With RPBE//rev-vdW-DF2, we obtain for the surface reaction CH₂C(O)CHCO(ads) + O(ads) → CHC(O)CHCO(ads) + OH(ads) on Ru(101̄1) an activation energy Ea (reference: reactants adsorbed separately) of 1.78 eV.
With optB88-vdW//rev-vdW-DF2, we obtain for the reaction MoF6* + Zn* → MoF5* + ZnF* on Mo(110) (remark: the same calculation in rev-vdW-DF2 missed its lab check; an adsorbed state has a lower form, perhaps behind a barrier; only an estimate, as no saddle converged; further bonds break past the saddle) an activation energy Ea (reference: reactants adsorbed separately) of 0.57 eV.
With rev-vdW-DF2, we obtain for the reaction CH3NC(CH3)NCH* + O* → CH3NC(CH3)NC* + OH* on Rh(111) (remark: this method missed its lab check) an activation energy Ea (reference: reactants adsorbed separately) of 1.53 eV.
With rev-vdW-DF2, we obtain for the reaction MoO(OH)Br₂* + H* → MoOBr₂* + H₂O* on Si-terminated Mo₃Si(110) (remark: this method missed its lab check) an activation energy Ea (reference: reactants adsorbed separately) of 1.58 eV.